First-principles data

## BAlN2 [P3m1], (11-20) surface, 5.7 Å film
PBE+D4 results
ionization energy: 5.07 eV

## (100) InGa2As3 surface [Imm2], t_film = 4.1 Å
GGA-PBEsol results
ionization energy: 5.20 eV